Ba<sub>2</sub>SnBi<sub>2</sub> (Immm, #71) by r2SCAN+SOC → D(E) averaged from about 0.2 eV below to about 0.2 eV above E<sub>F</sub> 0.503 states/eV per atom
Ni<sub>5</sub>Si (P-62m, #189), Ag<sub>Ni</sub> center (next to 9 Ni and 3 Si), 1 in 30 by DFT (LDA) → D(E) averaged from about 0.4 eV below to about 0.4 eV above E<sub>F</sub> 1.265 states/eV per atom